{"compound": "NaGe2N3", "space_group": "Cmc21", "method": "a calculation of effective masses (r2SCAN on HSE06's structure, without spin-orbit coupling)", "electron density-of-states effective mass [m_e]": 0.28, "m*_DOS,h [m_e]": 8.30, "direction-averaged hole mass [m_e]": 2.30, "minimum interband spacing to the next-higher band over near-edge electron states [eV]": 1.82, "m*_e along the lightest axis [m_e]": 0.26, "electron effective mass in the heaviest direction [m_e]": 0.31}
{"compound": "W15IrB16 (tungsten iridium boride)", "space_group": "No. 5", "system": "(51-1) slab", "method": "DFT-r2SCAN", "surface energy per unit area [J m⁻²]": 2.2}